{"compound": "orthorhombic Mg2VGa3", "space_group": "Cmcm, No. 63", "method": "r²SCAN", "E_f [eV atom⁻¹]": -0.22}
{"compound": "cubic Ca3Rh4Ga4", "space_group": "I-43m, No. 217", "method": "r²SCAN", "E_f [eV atom⁻¹]": -0.74}
{"compound": "monoclinic HfAs8O18", "space_group": "C2/c, No. 15", "method": "r²SCAN", "E_f [eV atom⁻¹]": -1.55}
{"compound": "trigonal KCdZnF6", "space_group": "P312, No. 149", "method": "r²SCAN", "E_f [eV atom⁻¹]": -2.34}
{"compound": "orthorhombic Sr6Ag2In", "space_group": "Immm, No. 71", "method": "r²SCAN", "E_f [eV atom⁻¹]": -0.26}
{"compound": "AgPdBr3", "space_group": "P-1", "method": "r²SCAN+rVV10", "E_f [eV atom⁻¹]": -0.39}
{"compound": "RbTl2CaCl5", "space_group": "Immm", "method": "r²SCAN+rVV10", "E_f [eV atom⁻¹]": -1.94}
{"compound": "rhombohedral CaScAu4Zn2", "space_group": "R-3m, No. 166", "method": "r²SCAN", "E_f [eV atom⁻¹]": -0.58}